| Crystal | Symmetry | Case | Functional | Calculated smallest direct gap [eV] |
|---|---|---|---|---|
| AgHg2GaS4 | I-42m | +2% biaxial strain in the (001) plane | mTASK | 1.187 |